Computed values

InGaSb2 in P3m1 by PET-MAD-S 1.6+D3(BJ) (machine-learned potential) → formation energy -0.2 eV/atom
TaSe₂ in P6₃/mmc, no. 194 by PET-OMAD-S (machine-learned potential) (remark: doubtful: it includes the strain energy of another functional's geometry) → formation energy -0.8 eV/atom
SnCs₂Br₂I₄ in I4/mmm, no. 139 by DFT-PBEsol → formation energy -1.2 eV/atom
Mg3Zn2O5 in R-3m by PBE+D3(BJ) (remark: doubtful: it includes the strain energy of another functional's geometry) → formation energy -2.3 eV/atom
B₄N₃P in Cm, no. 8 by DFT-PBEsol → formation energy -0.8 eV/atom
Al₂AgNi in R-3m, no. 166 by DFT-PBEsol → formation energy -0.2 eV/atom
La₃Te₂S in I4/mmm, no. 139 by PET-OMAD-S (machine-learned potential) → formation energy -1.6 eV/atom
Al₂PSb in Cm, no. 8 by PET-MAD-S 1.6 (machine-learned potential) → formation energy -0.4 eV/atom
Ba-122 (Fe₂BaAs₂) by PET-OMat-S (machine-learned potential) → formation energy -0.5 eV/atom
LiCd in Fd-3m by DFT (LDA) → formation energy -0.3 eV/atom
Zn₂Mg₂SeTe₃ in Pmm2, no. 25 by PET-OMAD-S+D3(BJ) (machine-learned potential) → formation energy -0.6 eV/atom
Nb₄As₃N in C2, no. 5 by PET-MAD-S 1.6 (machine-learned potential) → formation energy -0.6 eV/atom